Q: What does r²SCAN give for Ir7Zn (Fm-3m)?
A: The ΔE_f is -0.04 eV atom⁻¹.

Task: estimate the r²SCAN+U result for CsZnMoF6 (Imma).
Answer: ΔE_f -2.84 eV atom⁻¹

Task: estimate the r²SCAN+U result for BaSrFeO4 (Cmcm).
Answer: ΔE_f -2.46 eV atom⁻¹

Task: estimate the r²SCAN result for Au5Bi4 (I4/mmm).
Answer: ΔE_f 0.10 eV atom⁻¹

Task: estimate the r²SCAN+rVV10 result for C3H10CaCl2N2O4 (P-1).
Answer: ΔE_f -1.01 eV atom⁻¹

Q: What does r²SCAN give for Ba5Au2Ge2 (Cmce)?
A: The ΔE_f is -0.69 eV atom⁻¹.

Task: estimate the r²SCAN+rVV10 result for C16H8S4Se4 (P-1).
Answer: ΔE_f 0.24 eV atom⁻¹

Q: What does r²SCAN give for cubic potassium hexafluoroaluminate?
A: The ΔE_f is -3.42 eV atom⁻¹.
As measured, K3AlF6 (I41/a) has a formation enthalpy of -3358.1 kJ/mol.

Q: What does r²SCAN give for Mg16CrAl12 (R3m)?
A: The ΔE_f is -0.01 eV atom⁻¹.

Q: What does r²SCAN+U give for Np2PuO6 (Immm)?
A: The ΔE_f is -3.65 eV atom⁻¹.

Task: estimate the r²SCAN+rVV10 result for K5LiBi2 (P63/mmc).
Answer: ΔE_f -0.51 eV atom⁻¹

Task: estimate the r²SCAN+rVV10 result for Cs2CuAs (Cmcm).
Answer: ΔE_f -0.45 eV atom⁻¹

Q: What does r²SCAN give for RbCaCdF6 (Imma)?
A: The ΔE_f is -2.85 eV atom⁻¹.

Task: estimate the r²SCAN+U result for NpSnBr6 (P-31c).
Answer: ΔE_f -1.31 eV atom⁻¹

Q: What does r²SCAN+rVV10 give for Rb3La3HfTe8 (R-3m)?
A: The ΔE_f is -1.55 eV atom⁻¹.

Q: What does r²SCAN+rVV10 give for Na3MnTi2Te6 (C2/m)?
A: The ΔE_f is -0.90 eV atom⁻¹.

Q: What does r²SCAN give for Kurrol's salt (NaPO3) (P21/c)?
A: The ΔE_f is -2.40 eV atom⁻¹.
In experiments on NaPO3 (phase not stated), the formation enthalpy is -288.6 kcal/mol (298 K).

Q: What does r²SCAN give for KTi6S8 (P-3)?
A: The ΔE_f is -1.68 eV atom⁻¹.

Task: estimate the r²SCAN result for RuZn4 (I4/m).
Answer: ΔE_f -0.09 eV atom⁻¹

Q: What does r²SCAN give for Mg8Pd2Sn (C2/m)?
A: The ΔE_f is -0.30 eV atom⁻¹.

Q: What does r²SCAN+U+rVV10 give for RbLiMnI4 (I-4)?
A: The ΔE_f is -1.19 eV atom⁻¹.

Task: estimate the r²SCAN+U result for CrGeIrO6 (P42nm).
Answer: ΔE_f -1.68 eV atom⁻¹

Q: What does r²SCAN+U give for Tl3NpCl6 (P21/c)?
A: The ΔE_f is -1.68 eV atom⁻¹.

Q: What does r²SCAN give for La2GaSi3 (Imm2)?
A: The ΔE_f is -0.76 eV atom⁻¹.

Task: estimate the r²SCAN result for Sr3Ag2Al4 (C2/m).
Answer: ΔE_f -0.25 eV atom⁻¹

Task: estimate the r²SCAN result for La6RuAu5 (Immm).
Answer: ΔE_f -0.72 eV atom⁻¹

Q: What does r²SCAN give for HfZr6Ti (Amm2)?
A: The ΔE_f is 0.04 eV atom⁻¹.

Q: What does r²SCAN+rVV10 give for La2CuSe (Cmcm)?
A: The ΔE_f is -1.15 eV atom⁻¹.

Task: estimate the r²SCAN+rVV10 result for Ba2GaTeSe5 (Cmc21).
Answer: ΔE_f -1.26 eV atom⁻¹

Q: What does r²SCAN give for La6Mg22Al (Fm-3m)?
A: The ΔE_f is -0.10 eV atom⁻¹.

Task: estimate the r²SCAN+rVV10 result for Ca2GaGeAs (P21/m).
Answer: ΔE_f -0.82 eV atom⁻¹

Q: What does r²SCAN give for Hf3Zr3RhSb2 (P-62m)?
A: The ΔE_f is -0.72 eV atom⁻¹.